Formula  Space group  experiment  Functional  Result
Ti2Sn3O10  Cmm2  -  r2SCAN meta-GGA  crystal density 5.93 g/cm3; energy relative to competing phases 32 meV/atom; atomization energy per atom 5.59 eV atom⁻¹
Sr2CuGa  Amm2, no. 38  -  r2SCAN meta-GGA  crystal density 4.31 g/cm3; energy relative to competing phases 48 meV/atom; atomization energy per atom 2.83 eV atom⁻¹; DOS(EF) 0.67 per eV per atom
Zr2CAs  P63/mmc, no. 194  -  r2SCAN meta-GGA  crystal density 6.78 g/cm3; energy relative to competing phases 29 meV/atom; atomization energy per atom 6.60 eV atom⁻¹; DOS(EF) 0.52 per eV per atom
Ba3SrY8Cu4O20  Pm, no. 6  -  r2SCAN+U  crystal density 6.06 g/cm3; energy relative to competing phases 9 meV/atom
NbN  Fm-3m  density 8.4 g/cm³ (NaCl type), cohesive energy 7.49 eV per atom (NaCl type)  r2SCAN meta-GGA  crystal density 8.27 g/cm3; energy relative to competing phases 231 meV/atom; atomization energy per atom 6.72 eV atom⁻¹; DOS(EF) 0.43 per eV per atom
BaZn3Al2  P6/mmm  -  r2SCAN meta-GGA  crystal density 5.26 g/cm3; energy relative to competing phases 112 meV/atom; atomization energy per atom 2.43 eV atom⁻¹; DOS(EF) 0.30 per eV per atom
CuVO(SeO3)2  P21/c, no. 14  -  r2SCAN+U  crystal density 4.26 g/cm3; energy relative to competing phases 3 meV/atom
TaMo2  I4/mmm, no. 139  -  r2SCAN meta-GGA  crystal density 12.65 g/cm3; energy relative to competing phases -9 meV/atom; atomization energy per atom 6.56 eV atom⁻¹; DOS(EF) 0.37 per eV per atom
Ir3Si  I4/mcm  density 18.511 g/cm³ (X-ray)  r2SCAN meta-GGA  crystal density 18.31 g/cm3; energy relative to competing phases 29 meV/atom; atomization energy per atom 6.91 eV atom⁻¹; DOS(EF) 0.58 per eV per atom
Fe3GaC  R-3m, no. 166  -  r2SCAN meta-GGA  crystal density 7.34 g/cm3; energy relative to competing phases 134 meV/atom; atomization energy per atom 4.86 eV atom⁻¹; DOS(EF) 0.45 per eV per atom
β-copper pyroarsenate  -  Cu2As2O7 (monoclinic): density 4.67 g/cm³  r2SCAN+U  crystal density 4.79 g/cm3; energy relative to competing phases 15 meV/atom
Sr5Nb3O13  P63/m  -  r2SCAN meta-GGA  crystal density 4.31 g/cm3; energy relative to competing phases 82 meV/atom; atomization energy per atom 6.15 eV atom⁻¹
Hf2ZrO  P63/mmc, no. 194  -  r2SCAN meta-GGA  crystal density 10.98 g/cm3; energy relative to competing phases 188 meV/atom; atomization energy per atom 6.61 eV atom⁻¹; DOS(EF) 0.69 per eV per atom
BaPd2SnAs  P4/nmm, no. 129  -  r2SCAN meta-GGA  crystal density 8.02 g/cm3; energy relative to competing phases 43 meV/atom; atomization energy per atom 4.06 eV atom⁻¹; DOS(EF) 0.51 per eV per atom
MnAl3  I4/mmm, no. 139  MnAl3 (phase not stated): density 3.896 g/cm³ (X-ray)  r2SCAN meta-GGA  crystal density 3.92 g/cm3; energy relative to competing phases 4 meV/atom; atomization energy per atom 3.72 eV atom⁻¹; DOS(EF) 0.40 per eV per atom
Ba4GaO  P21/m, no. 11  -  rev-vdW-DF2  crystal density 4.48 g/cm3; energy relative to competing phases 66 meV/atom; DOS(EF) 1.14 per eV per atom
Cu3Zr3Te8  R-3m, no. 166  -  r2SCAN meta-GGA  crystal density 6.27 g/cm3; energy relative to competing phases 102 meV/atom; atomization energy per atom 3.99 eV atom⁻¹; DOS(EF) 0.35 per eV per atom
chalcopyrite zinc tin arsenide  I-42d, no. 122  density 5.53 g/cm³ (298 K, pycnometry)  r2SCAN+rVV10  crystal density 5.55 g/cm3; energy relative to competing phases -98 meV/atom; atomization energy per atom 3.07 eV atom⁻¹
BaGeTeO6  P-6c2, no. 188  -  r2SCAN meta-GGA  crystal density 5.46 g/cm3; energy relative to competing phases -62 meV/atom; atomization energy per atom 4.76 eV atom⁻¹
α-Ga2O3  R-3c  density 6.4 g/cm³ (α); Ga2O3 (C2/m): cohesive energy 4.94 eV per atom (heats of formation)  r2SCAN+rVV10  crystal density 6.50 g/cm3; energy relative to competing phases 6 meV/atom; atomization energy per atom 5.06 eV atom⁻¹
Y5Bi4Te  I4/m, no. 87  -  r2SCAN+rVV10  crystal density 7.61 g/cm3; energy relative to competing phases 1 meV/atom; atomization energy per atom 4.69 eV atom⁻¹; DOS(EF) 0.23 per eV per atom
SrFeSbO5  C2/c, no. 15  -  r2SCAN meta-GGA  crystal density 5.23 g/cm3; energy relative to competing phases 16 meV/atom; atomization energy per atom 5.02 eV atom⁻¹
CaHo2ZrN4  I-4m2  -  r2SCAN meta-GGA  crystal density 7.83 g/cm3; energy relative to competing phases 87 meV/atom; DOS(EF) 0.02 per eV per atom
Al4V2O9  P-3c1, no. 165  -  r2SCAN+rVV10  crystal density 4.35 g/cm3; energy relative to competing phases 52 meV/atom; atomization energy per atom 6.46 eV atom⁻¹